Relaxed structures from a DFT study of these cases:
- an O vacancy with added NH near the interface of orthorhombic Hf0.5Zr0.5O2(100) on amorphous Al2O3
- an O vacancy near the interface of orthorhombic Hf0.5Zr0.5O2(100) on amorphous Al2O3

They can include metastable forms and reference structures, such as a clean host or a free molecule. Learned potentials proposed many of the starting structures, and made any amorphous part.

A periodic cell (Al54HHf25NO180Zr25, charge +2), relaxed in r2SCAN:
286
Lattice="11.3069 0 0 0.0483 11.343 0 0 0 24.4208" pbc="T T T"
O 6.202 1.569 0.105
O 7.098 3.95 0.08
O 3.614 8.171 0.104
O 7.488 8.707 0.122
O 4.484 10.753 0.093
O 1.39 3.399 0.178
O 4.683 4.465 0.224
O 8.609 6.12 0.151
O 10.065 10.085 0.368
O 8.943 2.164 0.465
O 11.118 6.445 0.518
O 1.805 10.978 0.521
Zr 6.418 11.065 0.934
Zr 4.132 6.372 1.045
Zr 1.905 1.635 1.142
Zr 8.859 4.256 1.142
Zr 11.086 8.326 1.216
Hf 1.065 5.059 1.414
Hf 9.858 0.614 1.534
Hf 5.533 3.021 1.457
Hf 7.53 7.209 1.495
Hf 3.24 9.716 1.451
O 3.781 1.801 1.811
O 8.164 10.933 1.966
O 10.641 4.015 2.067
O 1.537 8.575 2.057
O 5.916 6.16 2.232
O 9.433 7.91 2.412
O 0.396 1.125 2.495
O 2.787 5.622 2.528
O 5.077 10.193 2.468
O 7.301 3.396 2.578
O 6.058 1.196 2.709
O 3.855 7.98 2.722
O 1.621 3.378 2.787
O 8.359 5.661 2.786
O 10.577 10.251 2.829
O 0.364 6.376 3.107
O 7.087 8.527 3.108
O 2.631 10.927 3.115
O 9.376 1.743 3.214
O 4.867 3.919 3.223
Zr 4.338 0.628 3.71
Zr 8.798 9.654 3.686
Zr 11.13 2.882 3.773
Zr 2.104 7.409 3.771
Zr 6.58 5.112 3.853
Hf 7.539 1.834 4.07
Hf 3.059 4.069 4.104
Hf 9.865 6.361 4.056
Hf 5.313 8.641 4.069
Hf 0.789 10.891 4.072
O 3.158 2.004 4.629
O 0.93 8.85 4.632
O 7.696 11.101 4.619
O 9.98 4.327 4.662
O 5.425 6.597 4.702
O 0.133 1.266 5.131
O 2.399 5.808 5.134
O 9.2 8.084 5.087
O 4.672 10.375 5.114
O 6.917 3.523 5.213
O 5.789 1.291 5.388
O 1.289 3.538 5.407
O 8.074 5.825 5.378
O 3.534 8.113 5.366
O 10.337 10.365 5.395
O 8.825 2.017 5.83
O 11.109 6.552 5.811
O 6.602 8.833 5.807
O 2.062 11.066 5.834
O 4.324 4.268 5.854
Zr 1.941 1.774 6.392
Zr 8.728 4.078 6.399
Zr 4.213 6.347 6.388
Zr 11 8.621 6.355
Zr 6.501 10.883 6.369
Hf 9.974 0.609 6.689
Hf 0.942 5.131 6.705
Hf 7.753 7.41 6.695
Hf 3.243 9.683 6.706
Hf 5.483 2.863 6.751
O 3.775 1.697 7.302
O 10.564 3.967 7.3
O 6.069 6.257 7.266
O 1.522 8.555 7.28
O 8.321 10.8 7.286
O 0.436 1.099 7.746
O 2.711 5.636 7.724
O 7.26 3.393 7.814
O 9.521 7.937 7.765
O 5.029 10.186 7.776
O 8.435 5.666 7.992
O 3.881 7.932 7.978
O 10.673 10.18 7.979
O 6.131 1.141 8.082
O 1.594 3.366 8.053
O 9.385 1.736 8.488
O 4.886 3.991 8.493
O 0.35 6.258 8.463
O 7.168 8.517 8.462
O 2.672 10.795 8.501
Zr 4.363 0.564 9.039
Zr 11.078 2.857 9.033
Zr 6.61 5.156 9.011
Zr 2.083 7.384 8.982
Zr 8.899 9.68 9.002
Hf 3.061 4.053 9.317
Hf 5.355 8.583 9.322
Hf 0.8 10.831 9.274
Hf 7.596 1.864 9.419
Hf 9.859 6.369 9.351
O 5.364 6.556 9.829
O 3.251 2.012 9.949
O 0.91 8.811 9.92
O 7.736 11.14 9.915
O 10.003 4.33 9.987
O 0.192 1.2 10.329
O 2.408 5.75 10.258
O 6.918 3.566 10.433
O 9.252 8.101 10.432
O 4.744 10.303 10.466
O 8.049 5.843 10.563
O 3.481 8.093 10.62
O 10.311 10.429 10.59
O 1.306 3.508 10.73
O 5.785 1.29 10.844
O 6.672 8.824 11.055
O 8.886 2 11.162
O 4.326 4.294 11.194
O 11.093 6.588 11.201
O 2.09 10.95 11.171
Zr 1.896 1.622 11.502
Zr 4.126 6.348 11.596
Zr 11.025 8.736 11.634
Zr 6.658 10.777 11.575
Zr 8.652 4.118 11.672
Hf 0.856 5.096 11.926
Hf 7.861 7.361 11.972
Hf 3.297 9.584 12.01
Hf 5.335 2.876 12.091
Hf 10.076 0.619 12.153
O 5.937 6.667 12.405
O 3.511 1.927 12.746
O 10.495 4.104 12.655
O 2.434 5.994 12.746
O 8.511 10.683 12.679
O 1.5 8.513 12.764
O 0.462 1.627 12.947
O 7.111 3.199 12.995
O 8.298 5.659 13.14
O 11.116 10.333 13.094
O 9.615 8.05 13.151
H 4.208 0.203 13.296
O 3.956 7.903 13.337
N 4.975 10.82 13.349
O 6.112 0.374 13.407
O 7.25 8.426 13.704
O 9.504 1.934 13.899
O 1.436 3.878 13.892
O 2.83 10.351 13.907
Al 11.033 2.966 13.954
Al 5.665 7.618 13.983
O 4.446 3.787 14.106
Al 2.148 7.196 14.052
Al 8.701 9.498 14.063
Al 2.938 2.862 14.176
Al 1.157 9.886 14.218
Al 8.005 2.664 14.391
O 0.335 6.353 14.433
Al 10.196 7.326 14.749
Al 7.729 5.639 14.812
O 5.966 6.025 14.871
Al 6.485 0.19 15.147
Al 4.173 10.008 15.11
Al 4.476 5.114 15.23
O 2.812 5.857 15.309
O 1.617 8.405 15.301
O 8.185 4.063 15.446
Al 1.019 4.971 15.398
O 10.114 9.022 15.38
O 7.884 10.457 15.355
O 7.061 1.753 15.496
O 2.364 2.031 15.51
O 5.293 8.563 15.473
O 10.876 3.842 15.597
O 0.773 10.968 15.643
O 8.9 6.617 15.725
O 5.011 -0.001 15.981
Al 1.635 0.904 16.538
O 3.209 9.941 16.593
Al 11.044 9.94 16.607
Al 9.458 3.908 16.715
O 4.42 4.831 16.973
Al 6.099 8.131 17.041
Al 2.223 8.602 16.98
Al 8.269 10.23 17.067
Al 7.374 1.973 17.211
O 1.207 5.248 17.214
O 9.117 2.264 17.336
O 6.628 6.427 17.44
O 7.847 8.577 17.385
Al 2.949 5.651 17.548
O 9.853 10.835 17.497
Al 4.299 10.995 17.599
O 7.291 0.256 17.732
Al 8.556 6.852 17.713
O 0.444 1.383 17.775
O 6.458 3.21 17.849
O 3.155 7.372 17.779
O 0.744 9.151 17.825
O 2.775 0.664 17.888
Al 5.926 4.828 17.929
O 9.035 5.055 17.983
O 5.335 9.407 17.961
O 10.339 7.156 18.25
Al 10.108 1.118 18.339
Al 0.228 5.862 18.589
O 5.059 0.299 19.06
Al 1.626 1.113 19.197
O 3.132 5.354 19.342
Al 0.048 8.335 19.314
Al 6.886 0.121 19.461
O 1.24 7.008 19.471
O 5.856 4.911 19.689
O 7.996 6.782 19.713
Al 5.032 9.209 19.659
O 10.23 2.158 19.822
O 1.692 2.87 19.753
O 10.876 4.766 19.794
Al 3.077 7.25 19.801
O 8.845 0.214 19.909
O 5.014 7.469 19.89
O 3.244 9.212 19.86
Al 9.064 5.135 19.978
O 0.516 11.189 19.966
O 9.821 8.9 20.137
O 8.122 3.715 20.321
Al 3.075 3.884 20.275
O 6.849 1.63 20.362
O 4.463 2.828 20.362
Al 0.114 3.242 20.444
Al 6.319 6.431 20.352
O 6.468 10.021 20.36
O 2.736 0.56 20.537
Al 4.414 1.081 20.483
Al 6.285 3.366 20.519
Al 8.626 2.005 20.64
Al 10.256 10.585 20.659
Al 2.055 10.245 20.753
O 0.821 8.943 20.969
Al 8.909 7.694 21.156
O 9.319 5.992 21.582
O 3.033 7.178 21.804
O 5 0.29 21.977
O 2.535 4.302 21.957
O 0.24 2.779 22.144
O 6.419 6.235 22.088
O 7.739 8.693 22.051
Al 6.325 10.302 22.111
O 6.255 3.491 22.316
O 8.759 2.053 22.401
O 0.465 6.352 22.44
Al 0.275 8.11 22.411
O 2.773 10.101 22.425
O 10.283 10.578 22.405
O 5.291 8.892 22.534
Al 2.126 5.906 22.65
Al 3.589 8.559 22.803
Al 1.815 2.988 22.937
O 9.87 7.993 22.908
Al 3.638 0.136 23.121
Al 6.576 7.771 23.111
Al 10.058 6.001 23.301
O 2.744 1.603 23.408
Al 7.332 2.462 23.438
Al 10.2 2.47 23.415
Al 6.051 4.958 23.415
Al 8.841 9.584 23.406
O 7.443 10.881 23.375
O 10.031 4.222 23.782
O 0.813 8.941 23.83
Al 0.243 10.683 23.814
O 11.142 1.1 24.239
O 5.913 6.676 24.338
O 2.404 5.833 24.38

A periodic cell (Al54HHf25NO180Zr25, charge +4), relaxed in r2SCAN:
286
Lattice="11.3069 0 0 0.0483 11.343 0 0 0 24.4208" pbc="T T T"
O 6.209 1.577 0.097
O 7.094 3.962 0.087
O 8.602 6.143 0.13
O 3.618 8.191 0.093
O 7.466 8.739 0.11
O 4.485 10.766 0.077
O 1.381 3.416 0.165
O 4.678 4.479 0.211
O 8.927 2.181 0.431
O 10.064 10.107 0.354
O 11.11 6.461 0.504
O 1.798 10.998 0.518
Zr 6.42 11.068 0.906
Zr 4.129 6.387 1.025
Zr 1.899 1.652 1.127
Zr 8.857 4.285 1.118
Zr 11.08 8.344 1.195
Hf 5.534 3.033 1.437
Hf 1.06 5.077 1.395
Hf 3.231 9.737 1.433
Hf 9.855 0.636 1.514
Hf 7.52 7.233 1.47
O 3.777 1.817 1.804
O 1.526 8.602 2.045
O 8.161 10.956 1.954
O 10.633 4.037 2.056
O 5.904 6.195 2.222
O 9.422 7.935 2.393
O 0.388 1.151 2.484
O 2.777 5.647 2.515
O 5.064 10.219 2.458
O 7.296 3.421 2.57
O 6.056 1.217 2.697
O 3.843 8.002 2.708
O 1.616 3.398 2.77
O 8.351 5.686 2.767
O 10.569 10.277 2.816
O 0.354 6.403 3.092
O 7.075 8.556 3.084
O 2.623 10.951 3.105
O 9.368 1.769 3.195
O 4.862 3.943 3.207
Zr 8.782 9.684 3.65
Zr 4.327 0.659 3.677
Zr 11.118 2.91 3.748
Zr 2.09 7.439 3.743
Zr 6.571 5.136 3.822
Hf 7.531 1.864 4.043
Hf 9.854 6.393 4.027
Hf 5.3 8.675 4.035
Hf 0.78 10.923 4.047
Hf 3.051 4.099 4.074
O 3.15 2.036 4.62
O 0.921 8.883 4.623
O 7.691 11.133 4.607
O 9.976 4.362 4.657
O 5.423 6.629 4.692
O 0.126 1.298 5.12
O 2.391 5.838 5.117
O 9.188 8.115 5.064
O 4.659 10.408 5.102
O 6.907 3.553 5.201
O 5.779 1.323 5.373
O 1.27 3.576 5.385
O 8.06 5.852 5.362
O 3.517 8.148 5.35
O 10.324 10.403 5.385
O 8.824 2.058 5.815
O 4.309 4.301 5.843
O 11.102 6.594 5.795
O 6.591 8.873 5.774
O 2.05 11.102 5.827
Zr 4.2 6.382 6.347
Zr 10.985 8.661 6.319
Zr 6.493 10.914 6.327
Zr 1.933 1.811 6.354
Zr 8.718 4.109 6.367
Hf 7.734 7.449 6.645
Hf 9.969 0.648 6.662
Hf 5.474 2.896 6.716
Hf 0.937 5.172 6.665
Hf 3.24 9.725 6.67
O 3.766 1.726 7.291
O 10.55 4.04 7.312
O 6.048 6.303 7.26
O 1.505 8.621 7.278
O 8.305 10.858 7.271
O 0.425 1.14 7.737
O 2.694 5.685 7.706
O 9.497 7.976 7.73
O 7.24 3.438 7.799
O 5.019 10.227 7.77
O 1.595 3.4 8.014
O 8.414 5.699 7.99
O 3.875 7.972 7.96
O 10.645 10.221 7.984
O 6.123 1.187 8.081
O 7.143 8.569 8.399
O 9.377 1.813 8.472
O 4.881 4.038 8.479
O 0.346 6.324 8.454
O 2.665 10.829 8.509
Zr 2.074 7.449 8.928
Zr 4.353 0.602 8.998
Zr 11.075 2.909 8.99
Zr 6.573 5.208 8.973
Zr 8.85 9.731 8.961
Hf 0.786 10.869 9.245
Hf 3.049 4.101 9.268
Hf 9.838 6.449 9.279
Hf 5.342 8.637 9.288
Hf 7.579 1.933 9.384
O 3.299 2.067 9.938
O 5.353 6.618 9.856
O 0.883 8.851 9.929
O 7.788 11.228 9.91
O 10.103 4.447 10.053
O 2.393 5.808 10.224
O 0.189 1.242 10.308
O 6.942 3.645 10.427
O 9.239 8.165 10.392
O 4.737 10.366 10.504
O 8.057 5.914 10.556
O 3.448 8.154 10.624
O 10.325 10.485 10.626
O 1.323 3.527 10.656
O 5.855 1.338 10.883
O 6.754 8.882 10.913
O 8.946 2.137 11.121
O 4.325 4.37 11.185
O 11.018 6.709 11.196
O 2.064 10.972 11.2
Zr 1.926 1.659 11.451
Zr 4.041 6.386 11.576
Zr 10.995 8.779 11.582
Zr 6.7 10.793 11.557
Zr 8.674 4.183 11.669
Hf 0.758 5.152 11.732
Hf 7.789 7.388 11.876
Hf 5.335 2.93 12.046
Hf 3.331 9.643 12.012
Hf 10.099 0.775 12.052
O 5.91 6.789 12.423
O 3.52 1.996 12.679
O 10.566 4.176 12.701
O 2.277 5.931 12.716
O 8.495 10.924 12.677
O 1.416 8.605 12.809
O 0.494 1.686 12.914
O 7.115 3.208 12.969
O 8.263 5.727 13.136
O 9.306 8.197 13.213
O 3.795 7.809 13.325
O 10.92 10.352 13.25
O 5.807 0.014 13.433
N 5.274 10.003 13.384
O 6.415 9.106 13.503
O 9.54 1.989 13.866
O 2.868 10.478 13.917
Al 11.057 3.008 14.008
Al 5.45 7.571 14.018
Al 9.277 9.896 14.012
Al 2.09 7.151 14.061
Al 3.002 2.795 14.182
O 4.467 3.738 14.189
Al 1.168 9.845 14.226
O 1.494 3.704 14.261
Al 8.003 2.638 14.355
O 0.281 6.421 14.511
H 2.762 0.614 14.572
Al 10.067 7.32 14.743
Al 7.667 5.592 14.807
O 5.915 6.001 14.831
Al 6.575 0.018 15.058
O 2.64 1.391 15.195
Al 4.134 9.892 15.157
Al 4.425 5.102 15.266
O 2.791 5.866 15.28
O 1.801 8.436 15.304
O 8.084 10.401 15.286
O 7.075 1.621 15.379
O 8.127 4.023 15.433
O 10.278 8.969 15.389
Al 0.981 5.012 15.466
O 10.798 3.919 15.632
O 5.085 8.368 15.588
O 0.754 10.911 15.629
O 8.777 6.634 15.711
O 5.168 11.147 15.941
Al 1.786 0.61 16.592
O 3.103 10.128 16.638
Al 9.393 3.896 16.73
Al 11.09 9.885 16.662
O 4.375 4.797 16.998
Al 2.292 8.62 17.017
Al 8.298 10.169 17.049
Al 7.38 1.894 17.117
Al 6.008 8.063 17.125
O 9.128 2.208 17.278
O 1.234 5.245 17.255
O 6.586 6.377 17.442
O 7.773 8.551 17.382
O 9.877 10.774 17.508
Al 2.956 5.66 17.629
Al 4.401 11.042 17.608
O 7.31 0.194 17.683
O 0.539 1.262 17.709
O 6.471 3.165 17.701
Al 8.514 6.841 17.732
O 3.207 7.382 17.797
O 2.945 0.857 17.894
Al 5.922 4.762 17.913
O 0.812 9.144 17.862
O 9.004 5.056 17.983
O 5.266 9.403 17.977
O 10.336 7.169 18.224
Al 10.165 1.093 18.293
Al 0.219 5.875 18.592
O 5.142 0.333 19.051
Al 1.695 1.159 19.189
Al 0.061 8.329 19.331
Al 6.953 0.119 19.448
O 3.167 5.377 19.396
O 1.252 7.005 19.468
O 10.27 2.171 19.744
O 1.713 2.902 19.734
O 5.896 4.867 19.665
O 7.996 6.79 19.694
Al 5.043 9.209 19.695
O 10.87 4.781 19.79
Al 3.089 7.262 19.849
O 8.885 0.22 19.882
O 5.036 7.464 19.875
O 3.257 9.212 19.888
Al 9.067 5.147 19.984
O 0.557 11.22 19.959
O 9.83 8.909 20.125
O 6.892 1.635 20.34
O 8.15 3.715 20.317
Al 3.104 3.89 20.301
Al 6.324 6.404 20.332
O 6.5 10.024 20.34
O 4.492 2.837 20.378
Al 0.126 3.256 20.423
O 2.785 0.566 20.51
Al 4.466 1.091 20.471
Al 8.67 2.009 20.608
Al 6.321 3.356 20.555
Al 10.293 10.593 20.648
Al 2.065 10.269 20.753
O 0.824 8.963 20.96
Al 8.909 7.715 21.147
O 9.313 6.016 21.573
O 3.036 7.195 21.805
O 5.026 0.295 21.964
O 2.543 4.316 21.964
O 7.739 8.706 22.045
O 0.25 2.789 22.119
O 6.415 6.23 22.07
Al 6.35 10.309 22.094
O 6.288 3.485 22.331
O 8.79 2.055 22.372
O 0.464 6.374 22.425
Al 0.275 8.132 22.407
O 2.771 10.131 22.424
O 10.303 10.593 22.391
O 5.29 8.905 22.496
Al 2.121 5.921 22.644
Al 3.588 8.587 22.796
Al 1.817 3.001 22.93
O 9.871 8.015 22.903
Al 3.657 0.161 23.103
Al 6.567 7.777 23.087
Al 10.058 6.022 23.288
O 2.75 1.618 23.399
Al 10.213 2.489 23.391
Al 6.056 4.962 23.409
Al 8.846 9.604 23.395
O 7.46 10.905 23.357
Al 7.378 2.456 23.452
O 10.032 4.24 23.765
O 0.819 8.96 23.824
Al 0.25 10.704 23.804
O 11.145 1.124 24.231
O 5.913 6.686 24.321
O 2.397 5.853 24.372

A periodic cell (Al54HHf25NO180Zr25, charge +4), relaxed in r2SCAN:
286
Lattice="11.3069 0 0 0.0483 11.343 0 0 0 24.4208" pbc="T T T"
O 6.21 1.574 0.09
O 7.099 3.959 0.081
O 8.604 6.141 0.131
O 3.619 8.187 0.102
O 7.467 8.74 0.117
O 4.491 10.759 0.086
O 1.384 3.412 0.165
O 4.681 4.477 0.209
O 8.932 2.174 0.427
O 10.071 10.099 0.36
O 11.113 6.457 0.502
O 1.807 10.992 0.521
Zr 6.427 11.069 0.91
Zr 4.133 6.383 1.03
Zr 1.905 1.65 1.129
Zr 8.861 4.28 1.118
Zr 11.087 8.336 1.203
Hf 5.54 3.03 1.433
Hf 1.064 5.074 1.395
Hf 3.239 9.734 1.446
Hf 9.864 0.63 1.515
Hf 7.524 7.231 1.475
O 3.783 1.81 1.807
O 8.169 10.952 1.958
O 10.64 4.031 2.051
O 1.533 8.602 2.052
O 5.908 6.19 2.222
O 9.427 7.933 2.396
O 0.398 1.143 2.483
O 2.783 5.643 2.515
O 5.073 10.218 2.474
O 7.303 3.418 2.559
O 6.067 1.212 2.683
O 3.85 8.001 2.72
O 1.625 3.393 2.766
O 8.359 5.683 2.766
O 10.576 10.274 2.822
O 0.36 6.405 3.088
O 7.08 8.549 3.095
O 2.633 10.943 3.118
O 9.379 1.767 3.188
O 4.869 3.936 3.206
Zr 4.341 0.656 3.678
Zr 11.13 2.903 3.744
Zr 8.789 9.678 3.657
Zr 6.578 5.135 3.821
Zr 2.098 7.438 3.753
Hf 7.541 1.86 4.031
Hf 9.862 6.391 4.029
Hf 3.059 4.096 4.073
Hf 5.307 8.674 4.053
Hf 0.791 10.908 4.055
O 3.157 2.03 4.621
O 9.988 4.358 4.648
O 0.926 8.873 4.632
O 7.698 11.13 4.611
O 5.434 6.629 4.694
O 0.139 1.287 5.117
O 2.401 5.836 5.115
O 9.197 8.111 5.068
O 4.669 10.409 5.132
O 6.922 3.547 5.18
O 5.777 1.328 5.34
O 1.278 3.57 5.376
O 8.069 5.847 5.358
O 3.527 8.149 5.371
O 10.335 10.392 5.39
O 8.834 2.048 5.804
O 4.316 4.3 5.842
O 11.113 6.59 5.797
O 6.596 8.87 5.791
O 2.063 11.085 5.846
Zr 1.942 1.8 6.347
Zr 10.988 8.652 6.333
Zr 6.496 10.925 6.329
Zr 8.734 4.105 6.357
Zr 4.217 6.381 6.358
Hf 7.739 7.44 6.648
Hf 9.971 0.635 6.66
Hf 5.49 2.896 6.691
Hf 0.957 5.168 6.659
Hf 3.261 9.719 6.71
O 3.781 1.719 7.298
O 10.568 4.042 7.304
O 6.059 6.28 7.261
O 1.521 8.617 7.295
O 8.308 10.835 7.27
O 0.437 1.125 7.727
O 2.713 5.673 7.702
O 9.498 7.966 7.73
O 7.24 3.447 7.753
O 5.051 10.217 7.84
O 6.157 1.179 7.993
O 1.616 3.39 7.99
O 8.438 5.679 7.983
O 3.905 7.963 7.989
O 10.63 10.206 7.993
O 9.396 1.832 8.442
O 7.141 8.515 8.417
O 4.902 4.002 8.505
O 0.372 6.308 8.457
O 2.688 10.816 8.547
Zr 2.101 7.42 8.929
Zr 4.395 0.622 8.986
Zr 11.09 2.907 8.971
Zr 6.603 5.204 8.986
Zr 8.807 9.736 8.991
Hf 0.779 10.851 9.224
Hf 7.589 1.958 9.324
Hf 3.072 4.033 9.263
Hf 9.851 6.446 9.269
Hf 5.372 8.613 9.367
O 3.23 2.015 9.914
O 5.372 6.585 9.906
O 0.928 8.839 9.934
O 7.791 11.279 9.89
O 10.16 4.457 10.079
O 2.458 5.749 10.222
O 0.156 1.225 10.281
O 7.065 3.661 10.355
O 9.288 8.169 10.377
O 8.072 5.944 10.546
O 1.311 3.5 10.621
O 3.454 8.082 10.636
O 10.326 10.474 10.615
O 5.788 1.411 10.661
O 4.71 10.354 10.654
O 6.853 8.977 10.896
O 8.928 2.126 11.13
O 11.04 6.722 11.174
O 1.965 10.921 11.241
O 4.401 4.275 11.335
Zr 1.874 1.64 11.426
Zr 4.004 6.265 11.595
Zr 11.014 8.789 11.574
Zr 6.665 10.959 11.565
Zr 8.635 4.21 11.66
Hf 0.684 5.105 11.68
Hf 7.89 7.481 11.874
Hf 10.07 0.766 12.034
Hf 3.209 9.577 11.954
Hf 5.339 2.699 12.22
O 5.919 6.971 12.418
O 8.505 10.848 12.634
O 3.41 1.934 12.69
O 10.546 4.187 12.739
O 2.193 5.84 12.719
O 1.417 8.565 12.824
O 0.451 1.702 12.892
O 7.126 3.313 12.977
O 8.248 5.776 13.125
O 5.967 0.774 13.174
O 9.437 8.179 13.186
O 5.868 9.59 13.237
O 10.951 10.344 13.259
O 3.747 7.64 13.362
N 6.569 8.517 13.433
O 9.506 1.959 13.875
O 3.029 10.331 13.9
Al 11.01 2.989 14.03
Al 9.284 9.884 13.99
Al 2.075 7.051 14.093
Al 2.923 2.695 14.205
Al 5.305 7.347 14.164
Al 1.198 9.792 14.225
O 4.438 3.534 14.3
Al 7.966 2.622 14.353
O 1.452 3.62 14.363
H 2.851 0.52 14.582
O 0.29 6.411 14.602
Al 6.447 0.134 14.761
Al 7.659 5.561 14.782
O 5.856 5.809 14.825
Al 10.063 7.302 14.754
O 7.922 10.369 15.135
O 2.633 1.272 15.19
Al 4.386 4.914 15.331
O 2.794 5.768 15.306
O 1.875 8.408 15.317
Al 4.06 9.768 15.275
O 7.079 1.605 15.417
O 8.109 4.008 15.437
O 10.22 8.966 15.399
Al 0.948 4.955 15.518
O 5.028 8.295 15.629
O 0.776 10.844 15.618
O 10.749 3.907 15.664
O 8.751 6.62 15.701
O 5.137 11.087 15.793
Al 1.792 0.54 16.608
Al 11.033 9.897 16.654
O 3.068 10.132 16.719
Al 9.345 3.884 16.752
Al 8.193 10.193 16.912
Al 7.358 1.869 17.127
O 4.354 4.744 17.07
Al 2.241 8.607 17.07
Al 6 8.054 17.161
O 9.1 2.203 17.312
O 1.223 5.218 17.292
O 7.751 8.558 17.338
O 6.565 6.369 17.435
O 9.782 10.802 17.405
Al 4.432 11.093 17.575
O 7.253 0.177 17.682
O 0.524 1.175 17.711
O 6.466 3.151 17.73
Al 2.943 5.643 17.656
Al 8.5 6.844 17.719
O 3.188 7.37 17.804
O 2.968 0.911 17.871
Al 5.926 4.75 17.936
O 0.749 9.151 17.861
O 5.258 9.431 17.947
O 8.966 5.058 17.995
O 10.317 7.157 18.23
Al 10.128 1.064 18.295
Al 0.204 5.87 18.607
O 5.13 0.314 19.064
Al 1.697 1.159 19.182
Al 11.339 8.325 19.34
Al 6.963 0.102 19.446
O 3.156 5.387 19.427
O 1.237 7.014 19.464
O 10.275 2.163 19.738
O 1.708 2.902 19.724
O 5.893 4.874 19.683
O 7.978 6.804 19.693
Al 5.022 9.243 19.672
O 10.853 4.777 19.798
O 5.035 7.489 19.848
O 8.902 0.216 19.852
Al 3.081 7.266 19.86
O 3.236 9.211 19.876
Al 9.049 5.15 19.982
O 0.559 11.214 19.973
O 9.814 8.913 20.129
O 6.898 1.62 20.339
O 8.146 3.71 20.317
Al 3.102 3.886 20.307
Al 6.31 6.42 20.336
O 6.495 10.014 20.339
O 4.492 2.832 20.376
Al 0.122 3.251 20.422
O 2.783 0.561 20.5
Al 4.462 1.087 20.479
Al 8.674 2.009 20.601
Al 6.322 3.349 20.553
Al 10.297 10.59 20.657
Al 2.054 10.268 20.757
O 0.81 8.959 20.964
Al 8.895 7.717 21.149
O 9.299 6.018 21.571
O 3.032 7.196 21.807
O 5.023 0.287 21.967
O 2.542 4.308 21.968
O 0.252 2.781 22.118
O 6.4 6.237 22.071
O 7.732 8.709 22.053
Al 6.35 10.3 22.096
O 6.289 3.482 22.328
O 8.793 2.048 22.366
O 0.461 6.366 22.421
Al 0.27 8.124 22.412
O 2.77 10.129 22.424
O 10.298 10.592 22.399
O 5.284 8.903 22.506
Al 2.119 5.916 22.645
Al 3.583 8.585 22.807
Al 1.817 2.993 22.932
O 9.866 8.012 22.902
Al 3.659 0.153 23.113
Al 6.562 7.779 23.096
Al 10.053 6.017 23.286
O 2.754 1.613 23.398
Al 7.381 2.452 23.447
Al 10.214 2.481 23.39
Al 6.057 4.959 23.407
Al 8.846 9.602 23.402
O 7.46 10.903 23.358
O 10.029 4.235 23.759
O 0.822 8.952 23.825
Al 0.256 10.697 23.809
O 11.151 1.118 24.23
O 5.918 6.683 24.327
O 2.4 5.852 24.371
